DFT results

| compound | space group | case | functional | result |
|---|---|---|---|---|
| LuCuAs2 | P4/nmm | r2SCAN structure | LAK | Sharvin conductance per unit area through the (001) plane 0.0812 ×10¹⁵ S/m²; Sharvin conductance per unit area through the (100) plane 0.506 ×10¹⁵ S/m²; Sharvin conductance per unit area through the (110) plane 0.434 ×10¹⁵ S/m²; Sharvin conductance per unit area through the (101) plane 0.472 ×10¹⁵ S/m²; Sharvin conductance per unit area through the (111) plane 0.419 ×10¹⁵ S/m² |
| corundum (Al2O3) | - | Si–Ge complex (Si_Al–Ge_Al), charge 0, atom: Ge with 6 O at 2.04 to 2.37 Å, part of the defect | r2SCAN | ground-state Bader charge of Ge 1.37 e |